DFT results

* rhombohedral Ga$_3$AlB$_3$N$_7$ (R3m, rhombohedral), pressurized to 12 GPa: PBEsol mean atomic volume 8.5 Å^3/atom
* rhombohedral RaIn$_2$Br$_6$ (R3, rhombohedral): HSE06+D3(BJ) mean atomic volume 37.7 Å^3/atom
* orthorhombic TaTi$_2$Mo$_9$ (Immm, orthorhombic): PBEsol mean atomic volume 15.4 Å^3/atom
* LaScCu₂Ga₂ (P-3m1, no. 164), P = 3 GPa: PET-OMAD-S (machine-learned potential) mean atomic volume 18.0 Å^3/atom
* orthorhombic Mo$_3$Ru$_2$Cu$_3$ (Amm2, orthorhombic): PET-MAD-S 1.6 (machine-learned potential) mean atomic volume 13.7 Å^3/atom
* cubic W$_3$Co (Pm$\bar{3}$n, cubic): PBEsol mean atomic volume 14.4 Å^3/atom
* tetragonal ScGaAlN$_3$ (I4mm, tetragonal), under biaxial strain of +4.5% in the (110) plane: PET-MAD-S 1.6+D3(BJ) (machine-learned potential) mean atomic volume 10.2 Å^3/atom
* BaRuCdH6 (Cm): PET-OMAD-S+D3(BJ) (machine-learned potential) mean atomic volume 11.2 Å^3/atom
* YScAl2Ge2 (Pm): PET-MAD-S 1.6 (machine-learned potential) mean atomic volume 19.1 Å^3/atom
* NbRu5Si4 (P4/mmm): PBEsol mean atomic volume 12.9 Å^3/atom
* orthorhombic Nb$_2$Ga$_5$Pd (C222, orthorhombic): r2SCAN mean atomic volume 15.8 Å^3/atom
* hexagonal BaLiP (P6$_3$/mmc, hexagonal): r2SCAN mean atomic volume 25.7 Å^3/atom